Simulation summary

According to PBEsol on HSE06 geometries, vanadium (V, which isn't a vacancy) on Al's site in alpha-Al2O3 (R-3c) (charge 0, spin 1, about C3 symmetry, nucleus: V with 6 O at 1.94 to 2.03 Å, part of the defect and with the most spin) (remark: transition-metal guests' couplings missed their lab check; the orbital term is left out, and may be large) has an A_iso(⁵¹V) of -116 MHz and a ⁵¹V anisotropic hyperfine coupling constant b (A∥ = A_iso + 2b) of -35.9 MHz.
At the DD-PBE0 on HSE06 geometries level, Al on Hf's site next to Al on Hf's site in monoclinic HfO2 (P21/c) (charge -1, spin 1/2, about C1 symmetry, nucleus: O with 1 Al at 1.92 Å and 1 Hf at 2.18 Å, with the most spin) (remark: this charge is never the stable one) shows an isotropic part of the ¹⁷O hyperfine tensor of -56.9 MHz, a ¹⁷O dipolar hyperfine coupling T (A∥ = a_iso + 2T) of -113 MHz, a quadrupolar coupling constant χ of oxygen-17 of -12.5 MHz and a spin-up minus spin-down electron count in the atom's Voronoi cell of 0.737 electrons.
According to RPBE//rev-vdW-DF2, the reaction Al(CH3CH(CH2)CH3)(EtCp)* → Al(EtCp)* + CH3CH(CH2)CH3* on Al-terminated NiAl(100) (remark: this method puts whole depositions too far uphill; an adsorbate's ring lies on the surface, and has nearly left its metal) has a reaction energy with each species adsorbed separately of -0.19 eV.
According to LDA + Landauer transport, the Σ11 (113)[11̄0] symmetric tilt grain boundary in L1₂ Al₃Sc with Ti at the Al site (segregant areal density 1.81 nm^-2) (remark: the same calculation in r2SCAN missed its lab check on pure metals' clean boundaries; the functionals differ widely on the added resistance; what a magnetic solute adds depends strongly on the functional; the functionals differ on the solute's moment; may not be converged; its magnetic state is unsure) has a RA_↑ of 3.61 fΩ m² and a spin-down channel area-specific resistance of 3.61 fΩ m².
According to r2SCAN+rVV10//rev-vdW-DF2, Si2Cl6 adsorbed on Co/Si-terminated CoSi(100) precovered with 2.6 CH2CHCH2 per nm² (1.17 nm² cell) (remark: the same calculation in rev-vdW-DF2 missed its lab check on clean surfaces; it may split as it lands; an adsorbed state may be short-lived; the slab's lower magnetic state isn't used) has a change in E_ads with respect to the pristine surface (positive = less strongly bound) of 0.25 eV.
According to r2SCAN meta-GGA, the Mn_Mo-N_i pair in Mo (Im3̄m) (108-site supercell, pair separation 1.85 Å, 4 common host neighbors, N coordinated by 5 Mo) has a change in total relaxation volume on association of the two defects of -2.5 Å³, a maximum displacement d_max of the host atoms of 0.30 Å, a net Bader charge of manganese of 0.32 e, a minimum Mn-Mo distance of 2.60 Å, an off-centre shift of manganese relative to its lattice site of 0.37 Å and a net Bader charge of nitrogen of -1.50 e.
At the harmonic transition-state theory on rev-vdW-DF2 level, the reaction Al(CH3CH(CH2)CH3)3Br* + TaBr4* → Al(CH3CH(CH2)CH3)2Br* + Ta(CH3CH(CH2)CH3)Br4* on Al-terminated Al3Ta(110) (remark: this method missed its lab check on barriers; a much lower path may exist) shows a log₁₀(k1/s⁻¹), forward step, per site with θ = 1 for each adsorbed reactant, T = 200 °C of -7.4, a log₁₀(k1/s⁻¹), forward step, per site with θ = 1 for each adsorbed reactant, T = 300 °C of -4.1, a log₁₀(k1/s⁻¹), forward step, per site with θ = 1 for each adsorbed reactant, T = 400 °C of -1.7 and a log10 of the reverse reaction rate per site in s⁻¹ at unit coverages and 300 °C of 3.0.
According to r2SCAN+rVV10, the reaction Ta-N + H2S → Ta-SH + H-N of one molecule with one Ta-N bond in Ta₃N₅ with an amorphous structure (at one 2.01 Å bond picked for a low transition state and as typical, with the attacked Ta bonded to 5 N, and the leaving N to 3 Ta at angles of 101° and 141° to the bond) (remark: this method missed its lab check on reaction energies; a learned potential made the glass; other bonds change too; the search is unsure in glasses with a metal; the molecule falls apart with no barrier; the attacked bond doesn't fully break; includes a lasting rearrangement of the glass) has a Gibbs free energy of reaction at 25 °C with each gas at 1 bar of 0.74 eV, a Gibbs free energy of reaction at 400 °C with each gas at 1 bar of 1.43 eV and a Gibbs free energy of reaction at 900 °C with each gas at 1 bar of 2.32 eV.
According to HSE06-D3//r2SCAN+rVV10, ZrCl₄ adsorbed on bare Si(111), with adatoms and rest atoms (2×2) (coverage 0.65 per nm², reacted: split into ZrCl3 (on Si) and Cl (on Si), 1 Zr-Cl bond opened) (remark: the same calculation in r2SCAN+rVV10 missed its lab check; other products may be lower) has an adsorption energy of the reacted state relative to the gas-phase molecule (negative if exothermic) of -2.05 eV.
According to DD-PBE0 on HSE06 geometries, a cobalt substitutional on aluminum in AlN (charge -1, spin 3/2, about C3v symmetry, nucleus: Co with 4 N at 2.02 to 2.03 Å, part of the defect and with the most spin) has a spin-up minus spin-down electron count in the atom's Voronoi cell of 2.643 electrons.
According to r2SCAN meta-GGA, a Ga atom (bonded to 4 O; 3.86 Å from the defect) at interstitial H (charge -1; as H on metal; nearest metals Zn at 1.6 Å, Zn at 1.6 Å, Ga at 2.7 Å, Ga at 3.0 Å and Ga at 3.4 Å) in amorphous Ga-Zn oxide (Ga:Zn = 1:1) (remark: not checked against measurements; a learned potential made the glass; usually not the lowest form at this charge; includes a lasting rearrangement of the glass; without the cell's charged background, about 0.2 eV higher per unit of positive charge; with the core hole its sign may differ) has an initial-state Ga 1s core-level shift (CLS) from the mean Ga binding energy in the defect-free film of -0.23 eV and an initial-state contribution to the Ga 1s binding energy shift, referenced to the same atom with no defect present of 0.04 eV.
At the rev-vdW-DF2 level, decomposition of adsorbed CH₂OH to adsorbed CH₂ and adsorbed OH on Al/Ru-terminated RuAl(110) shows a carbon-oxygen distance in the activated complex (bond being broken) of 1.87 Å, an imaginary frequency of the transition state (magnitude, rigid slab) of 352 cm^-1, a q_Bader(ads) at the TS of -0.82 e and a zero-point energy contribution to the forward activation barrier of -0.08 eV.
At the LAK on r2SCAN geometries level, an O atom (bonded to 2 In and 1 Ga at 1.79 to 2.43 Å) in amorphous In-Ga oxide (In:Ga = 2:1) (defect-free, quenched sample 3) (remark: such values missed their lab check; a learned potential made the glass) shows a C_Q(¹⁷O) of 5.19 MHz.
At the r2SCAN molecular dynamics level, the recoil ejection of In from the surface of bare bixbyite In2O3(111) (single recoil event of 15.89 eV, In knocked outward at 0° to the surface normal, starting 0.87 Å below the highest atom, 5 In-O bonds to the substrate, 1.78 nm² supercell at 0 K) shows an atomic-sphere magnetic moment of the In at t = 90.52 fs of 0.00 Bohr magnetons, an atomic-sphere magnetic moment of the In at t = 108.52 fs of 0.00 Bohr magnetons, an atomic-sphere magnetic moment of the In at t = 126.52 fs of 0.00 Bohr magnetons, an atomic-sphere magnetic moment of the In at t = 147.52 fs of 0.00 Bohr magnetons and an atomic-sphere magnetic moment of the In at t = 168.52 fs of 0.00 Bohr magnetons.
According to ωB97M-V//ωB97X-D3(BJ), the gas-phase dissociation MgCp(OSiMe3)⁻ → MgCp + OSiMe3⁻ (remark: not checked against measurements) has a dissociation energy D_0 of 2.25 eV.
At the DFT (PBEsol) level, monoclinic (P21/c) ZrO2 with Zn on 6.25% of the cation sites and Mo on 6.25% of the cation sites (stress-free, one quasi-random Zr28Zn2Mo2O64 cell) (remark: not checked against measurements) shows an ε∞ (mean) of 5.58.
At the r2SCAN+rVV10 level, interstitial H near the interface of amorphous Al2O3 on monolayer MoS2 (2.4 Å into the amorphous Al2O3 from interface 1, bonded to 1 O at charge +1, bonded to 1 H at charge -1) (remark: one site in one model; a metastable level in HSE06; the defect moves or rebonds away from this site; the same calculation in HSE06 missed its lab check) shows an Et − EV (0/-1, ML MoS₂) of 0.79 eV.
According to rev-vdW-DF2//r2SCAN+rVV10, a neutral Sn atom on Al's site in clean AlN(11-20) (1.07 nm² cell) (remark: r2SCAN+rVV10 missed its lab check; the reference has a trapped carrier, so it depends on that one's depth) has an E_seg (layer 5 → top layer), negative if favourable of -3.04 eV, a segregation energy from the fifth atomic layer to the second atomic layer (negative if favourable) of -0.68 eV, a segregation energy to the third atomic layer referenced to the fifth, negative if favourable of -0.54 eV and a segregation energy from the fifth atomic layer to the fourth atomic layer (negative if favourable) of -0.13 eV.
At the r2SCAN+rVV10 level, a C atom (bonded to 3 H and N; one of 2 alike) of intact adsorbed SiMe3(NMe2) on adsorbate-free Cu (100) facet (surface coverage 0.99 nm⁻²) shows a distance from C to its nearest bonded H neighbour of 1.09 Å, a distance from C to its farthest bonded H neighbor of 1.10 Å, a C–N bond length of 1.48 Å and a z coordinate relative to the highest non-hydrogen atom of the slab without adsorbate of 2.8 Å.
According to LAK on r2SCAN geometries, a Zn atom (bonded to 4 O at 1.92 to 2.04 Å) in amorphous In-Zn mixed oxide with a molar In-to-Zn ratio of 1:1 (quenched sample no. 6, free of defects) (remark: such values missed their lab check; a learned potential made the glass) has a ⁶⁷Zn quadrupolar coupling constant C_Q of 29.4 MHz.
According to HSE06 hybrid DFT, a Si vacancy near the interface of Si2N2O on Si(001) (0.9 Å into the Si from interface 2, at a site bonded to 1 N + 1 O + 2 Si) (remark: one site in one model; its rebonding leaves an atom further out short of a bond; a broken-symmetry spin state; this method missed its lab check) has an effective correlation energy U_eff at charge state +1 of 0.24 eV.
According to r2SCAN + T-matrix and Boltzmann transport, an interstitial cobalt atom in beta-SiC (charge state +1, 2 unpaired electrons, free-carrier scattering neglected, defect concentration 1 × 10²⁰ cm⁻³) (remark: this method missed its lab check on dopants that give free carriers; the defect's scattering is probably a little low; leaves out scattering by the defect's spin or reorientation; may not be converged in the phonon mesh) has a κL (300 K, massless defect, IFC perturbation only) of 280 W m⁻¹ K⁻¹.
According to rev-vdW-DF2//r2SCAN+rVV10, the reaction Hf* + 4 F* + 4 CH3OH(g) → Hf vacancy + Hf(OCH3)4(g) + 4 HF(g) at a top Hf atom (originally bonded to 6 F) on amorphous-state HfF₄ (lateral cell area of 1.39 nm²) (remark: r2SCAN+rVV10 missed its lab check on which materials etch; one site of one small amorphous model) has an overall reaction energy, normalized per atom removed of 4.00 eV.
According to r2SCAN meta-GGA, a Ga atom (bonded to 4 O; 3.94 Å from the defect) at an O vacancy holding one H (charge -1; as H on metal; the missing O was bonded to 1 In, 1 Ga and 1 Zn; nearest metals Ga at 1.8 Å, Zn at 2.1 Å, In at 2.6 Å, Zn at 3.0 Å and Ga at 3.2 Å) in amorphous phase of In-Ga-Zn-O with 1:2:1 cation stoichiometry (remark: such values missed their lab check; a learned potential made the glass; it may ionize in a larger cell; metals trap two of the electrons, and in HSE06 such forms are almost never as stable as charge +1) has a C_Q(⁷¹Ga) of 19.5 MHz and a quadrupolar asymmetry of 0.41.
According to r2SCAN+rVV10, the reaction GeH4(g) + NH2* → NH(GeH3)* + H2(g) (exchange with a surface group; the two bonds swap partners) at a surface In atom on InN(0001) surface with spectator H adatoms away from the reaction site (0.75 ML H coverage, H on an adjacent In, 1.30 nm² surface cell) (remark: the surface rearranged as it relaxed) has a ZPE shift of the initial-state adsorption energy (before reaction) of 0.03 eV and a zero-point vibrational contribution to the energy of reaction, from isolated reactants to isolated products of -0.17 eV.
At the r2SCAN on HSE06 geometries level, the vacancy–gallium complex (V_O–Ga_Ge) in rutile GeO₂ (P4₂/mnm) (charge 0, spin 1/2, about Cs symmetry, nucleus: Ge with 5 O at 1.79 to 1.85 Å, 3.63 Å from the atom with the most spin) (remark: this charge is never the stable one; the isotropic part lacks core polarization) shows an isotropic ⁷³Ge hyperfine constant of -26.6 MHz and an anisotropic ⁷³Ge hyperfine coupling constant b (A∥ = a + 2b) of -1.25 MHz.
According to r2SCAN ΔSCF on r2SCAN+rVV10 geometries, a C atom (in C7H9Mn; bonded to 3 H and C) of the adsorbed product of the step O-H* + Mn(EtCp)2 → O-Mn(EtCp)* + EtCpH on α-cristobalite SiO₂(101) with 4.9 Q³ silanols/nm² (surface coverage 0.61 nm⁻²) (remark: its lab check passed, but had no case like this; the product may have lower forms) has a C 1s core ionization energy (relative to the vacuum level of the surface with no adsorbate, calibrated using one experimental peak) of 289.81 eV.
At the rev-vdW-DF2 level, SiH₃SiH₂ on silicon-terminated tetragonal WSi₂(112) with a pre-existing CH₃ coverage of 4.8 per nm² (simulation cell of 1.24 nm² in the surface plane) (remark: the layer rearranges into a higher form than its reference, and a lower one may exist) shows a q_ads (Bader) of -0.38 e, a ΔΦ (after minus before adsorption) of 0.08 eV and a highest adsorbate normal-mode frequency (harmonic approximation) of 2186 cm^-1.
According to RPBE//r2SCAN+rVV10, the reaction BCl2* → BCl* + Cl* (decomposition of an adsorbed fragment; the group's Cl moves to a surface Ge atom that is three or more bonds from its site, and its B atom bonds to a surface Ge atom that is bonded to its site) at neighbouring atoms of two dimers in one row (Ge-BCl2 and Ge-Cl) on Ge(001) 2×1 surface without co-adsorbates (2.56 nm² slab cell) (remark: r2SCAN+rVV10 missed its lab check on barriers) has a forward reaction barrier, Ea,fwd of 1.08 eV.
According to DD-r2SCAN + one-dimensional multiphonon theory with HSE06 coupling, Mn on Sn's site in rutile SnO2 (P42/mnm) (net spin 3 μB at charge 0 and 4 μB at charge -1) (remark: other routes probably dominate; such values missed their lab check badly, and real capture can be far faster) has a direct multiphonon hole capture cross-section at 300 K, charge state -1 of 3.8e-24 cm².
According to RPBE//rev-vdW-DF2, the reaction (CH3)2NNH2* → N(CH3)2* + NH2* on Rh(111) precovered with 1.9 (MeCp) per nm² (simulation cell of 1.57 nm² in the surface plane) (remark: the reactant is unbound in this method, so this means little) has an activation energy from the adsorbed reactant of 0.52 eV.
According to PBE0-D3(BJ) on r2SCAN+rVV10 geometries, the reaction Si-CH3 + CH3OH → Si-OCH3 + CH4 of one molecule with one Si-CH3 bond in hydrogenated amorphous silicon carbide (SiC:H) with 42% H (modelled as Si40C44H60) (mean over 3 typical bonds) (remark: the same calculation in r2SCAN+rVV10 missed its lab check on reaction energies; the glass is a bond-switching model) has a ΔE_rxn (vs. free molecule + empty glass, by-product removed to the gas phase, negative = favourable) of -1.16 eV.